First-principles data

We ran r2SCAN+rVV10 on an unsupported (111) nanosheet comprising 8 cationic layers of c-ZrO$_2$ (Fm-3m) (bare slab, symmetry preserved) (remark: the same calculation in HSE06 missed its lab check; keeps its phase only while its symmetry is held; the k-mesh can miss a band edge) and found that its ionization energy from the bulk VBM averaged over both surfaces is 7.18 eV.
When an unsupported 5-cation-layer (111) slab cleaved from ferroelectric o-HfO$_2$ (Pca21) (polar axis ∥ c, double-sided NH$_3$ adsorption at 1 per 45 Å² per face) is calculated with one-shot HSE06 on r2SCAN+rVV10 orbitals and geometries (remark: not checked against measurements; sensitive to the arrangement of H; the k-mesh can miss a band edge), the ionisation potential at the positive polar surface is 4.61 eV, the ionisation potential at the negatively polarised face is 6.59 eV, the χ (P⁺ surface) is 0.70 eV, the electron affinity χ of the negatively poled surface is 2.68 eV and the calculated energy gap (counting any surface states) is 3.91 eV.
When a free-standing (011) film of 8 cation layers cut from polar orthorhombic (Pca21) Hf0.5Zr0.5O2 (polar axis c, Hf and Zr in alternate planes, with 1 × (F⁻ added on the positive face and O replaced by F on the negative face) per 37 Å² cell) is calculated with r2SCAN+rVV10 (remark: the same calculation in HSE06 missed its lab check; the k-mesh can miss a band edge), the E$_{vac}$ − E$_{VBM}$(bulk) at the positive polar surface is 8.62 eV and the ionization energy from the bulk VBM at the negative polar surface is 6.59 eV.